Simulation summary

| formula | space group | functional | colour parameter L* | redness (a*) | colour coordinate b* | C*_ab |
|---|---|---|---|---|---|---|
| CsCo2P2 | #139 | r2SCAN | 73 | -4 | 15 | 16 |
| Ga2Sn | #139 | r2SCAN | 96 | 0.00 | 0.00 | 0.00 |